Computed values

Calculations on an unsupported 6-cation-layer ZrO₂ (101) slab cleaved from the tetragonal P42/nmc phase (indexed on a 3.6 × 3.6 × 5.2 Å cell, with 2 H2O taken up on each face, doped with 1 La for Zr and 1 interstitial H per 45 Å² cell, dopants in the outermost cation layer) with LDA on r2SCAN+rVV10 geometries (remark: not checked against measurements; includes a lasting rearrangement of the host; sensitive to the arrangement of H) yield a vacuum-level offset of the doped film minus that of the undoped film (dopant-side face relative to the opposite face) of -0.45 eV. Calculations on a freestanding (1̄11)-oriented monoclinic HfO₂ (P21/c) thin film with a thickness of 6 cation layers (both faces carrying 2 H₂O each, La-doped (2 La for Hf, 1 V_O) per 44 Å² cell, dopants in the outermost cation plane) with r2SCAN on r2SCAN+rVV10 geometries (remark: not checked against measurements; includes a lasting rearrangement of the host; sensitive to the arrangement of H) yield a vacuum-level offset of the doped film minus that of the undoped film (dopant-side face relative to the opposite face) of -0.30 eV.